[HSEsol] PbSbNO2 (P4/mmm): theoretical electronic band gap = 0.00 eV
[LAK] R-Nb₂O₅ (C2/m), under biaxial strain of +2% in the (010) plane: theoretical electronic band gap = 3.12 eV; vs expt.: unstrained Nb2O5 (amorphous): band gap 3.4 eV
[HSE06] orthorhombic intermetallic Ag₂InBi₃ (Amm2), under biaxial strain of +1.5% in the (001) plane: theoretical electronic band gap = 0.00 eV
[GAM] orthorhombic Cs₂GeClBr₃ (Immm): theoretical electronic band gap = 1.74 eV
[HISS] trigonal Hf₆AlGaN (hafnium aluminum gallium nitride) (P3m1): theoretical electronic band gap = 0.00 eV
[HSE06] cubic intermetallic TaZn₇ (Fm3̄m), +3% [111] uniaxial strain, lateral dimensions fixed: theoretical electronic band gap = 0.00 eV
[WC] Fe6GaCd (P4/mmm): theoretical electronic band gap = 0.00 eV
[HSE06] triclinic SrLa₂Al₂Ge₄ (strontium lanthanum aluminum germanide) (P1̄), P1̄ site ordering: theoretical electronic band gap = 0.00 eV
[r2SCAN] PbSnZn2Te4 (C2/m), on the lattice of CdSnZn2Te4: theoretical electronic band gap = 0.00 eV
[vdW-DF-C09] orthorhombic Mg₃YLu₂Ir₂Au (Amm2): theoretical electronic band gap = 0.00 eV
[DD-r2SCANH] GeSn2Zn3O6 (P4mm), at 3 GPa: theoretical electronic band gap = 2.37 eV
[mBEEF] cubic Ga₄As₃Bi (P4̄3m): theoretical electronic band gap = 0.00 eV